## adsorbed CH3CH2OH on Ru(0001) bearing 2.9 preadsorbed trimethylenemethane (tmm) units per nm², 1.02 nm² cell, tmm: trimethylenemethane
r²SCAN+rVV10//rev-vdW-DF2 results
remark: the same calculation in rev-vdW-DF2 missed its lab check on clean surfaces; it binds differently on the clean surface
shift in adsorption energy vs. the clean surface (positive if weaker): 0.65 eV